First-principles data

compound; symmetry; case; functional; bulk modulus K [GPa]; experiment
Mg3O(OH)4; P-3m1, #164; -; r2SCAN+rVV10; 67; -
intermetallic Co3Ru; P-6m2, #187; -; r2SCAN meta-GGA; 241; -
intermetallic MnPd5Zn2; I4/mmm, #139; -; r2SCAN meta-GGA; 159; -
FeSb2O6; P42/mnm, #136; -; r2SCAN meta-GGA; 191; -
BaCaMgAs2 (barium calcium magnesium arsenide); Cmc21, #36; -; r2SCAN+rVV10; 45; -
Mg3Cr2S6 (magnesium chromium sulfide); P-31c, #163; -; r2SCAN meta-GGA; 80; -
Ti5Ge4 (titanium germanide); Pnma, #62; -; r2SCAN meta-GGA; 138; -
orthorhombic lithium magnesium nitride; -; -; r2SCAN+rVV10; 105; -
SrY2F8 (strontium yttrium fluoride); C2/m, #12; -; r2SCAN meta-GGA; 80; -
MgRh2Ge; Fm-3m; -; r2SCAN meta-GGA; 183; -
LiCaSb (lithium calcium antimonide); Pnma, #62; -; r2SCAN+rVV10; 39; -
Sr2Ca2Sb2O; I4/mmm, #139; -; r2SCAN meta-GGA; 49; -
Mn3Si2Se6; P-31c, #163; -; r2SCAN+rVV10; 50; -
TaMo2O6 (tantalum molybdenum oxide); P42/mnm, #136; -; r2SCAN meta-GGA; 233; -
silver selenate; Fddd, #70; -; r2SCAN+rVV10; 72; -
intermetallic Tb3Cu4Sn4; Immm, #71; -; r2SCAN+rVV10; 94; -
intermetallic Zr5Sn4; P63/mcm, #193; -; r2SCAN meta-GGA; 110; -
intermetallic Nb4Fe3; P6/mmm, #191; -; r2SCAN meta-GGA; 164; -
Li4TaO4 (lithium tantalum oxide); I4/m, #87; -; r2SCAN meta-GGA; 83; -
low quartz (silicon dioxide); -; -; r2SCAN+rVV10; 43; bulk modulus = 36.5 GPa (quartz, isotropic polycrystalline average)
intermetallic Mg14AlSn; P-6m2, #187; -; r2SCAN meta-GGA; 43; -
Mg5VO6; P2/m; -; r2SCAN+U; 170; -
intermetallic CaPtGa; Pnma, #62; without spin polarization; r2SCAN meta-GGA; 92; -
intermetallic HfCoGa2; I4mm, #107; -; r2SCAN meta-GGA; 155; -